First-principles data

r2SCAN+rVV10 gives Ca2Tl3InN [P3m1] a mean atomic volume of 24.6 Å3/atom.
r2SCAN predicts that Nb2FeB2 [P4/mbm, No. 127] has a mean atomic volume of 11.4 Å3/atom.
r2SCAN+rVV10 predicts that ordered Mg1.5Hg0.5SnSe4 [C2/m, No. 12] has a mean atomic volume of 24.1 Å3/atom.
HSE06 gives RbTi2O4F [Pna2_1, No. 33] a mean atomic volume of 16.0 Å3/atom.
r2SCAN+rVV10 gives VSb2I2 [R-3m, No. 166] a mean atomic volume of 33.1 Å3/atom.
r2SCAN+U predicts that K2Ni2Si2O7 [P-31m, No. 162] has a mean atomic volume of 11.2 Å3/atom.
r2SCAN predicts that Na2HgSiO4 [Pc] has a mean atomic volume of 14.0 Å3/atom.
r2SCAN predicts that CdSb2O6 [P-31m, No. 162] has a mean atomic volume of 12.8 Å3/atom.
r2SCAN+rVV10 predicts that CaPbMgI6 [P312] has a mean atomic volume of 39.4 Å3/atom.
r2SCAN gives ErRh3Si2 [C2/m, No. 12] a mean atomic volume of 15.7 Å3/atom.
r2SCAN predicts that RbTi2O4 [P-1] has a mean atomic volume of 14.0 Å3/atom.
r2SCAN gives SrCu4Al [Cmmm, No. 65] a mean atomic volume of 16.4 Å3/atom.